Simulation summary

crystal	case	method	remark	O 1s XPS peak position on a binding-energy scale zeroed at the adsorbate-free surface's vacuum level and calibrated with one measured line [eV]	O 1s chemical shift referenced to the substrate's own O 1s line [eV]
bare monoclinic HfO2(001)	O atom (in OH; bonded to H, and to 2 Hf of the surface) of reacted H2O (split into OH (on Hf) and H (on O)), coverage 0.95 per nm²	PBEsol ΔSCF on r2SCAN+rVV10 geometries	its lab check passed, but had no case like this; the surface is metastable, as it has a lower form; other products may be lower	537.36	1.18
CH3-terminated amorphous SiO2 (4.1 Si-CH3 nm⁻²)	O atom (in C11H20O2; bonded to H and C; donating an H bond to O) of reacted 2,2,6,6-tetramethyl-3,5-heptanedione (enol) (turned into C12H23O2 (with CH3 from the slab, on Si)), θ = 0.34 nm⁻²	PBEsol ΔSCF on r2SCAN+rVV10 geometries	its lab check passed, but had no case like this; one small patch, and a learned potential made the glass; other products may be lower	537.31	0.00
clean α-Al2O3(0001) slab	O atom (bonded to H and C, and to Al of the surface; donating an H bond to O) of intact adsorbed acetylacetone (enol), θ = 0.73 nm⁻²	HSE06 ΔSCF on r2SCAN+rVV10 geometries	at best metastable, as a reacted form is lower	540.27	5.03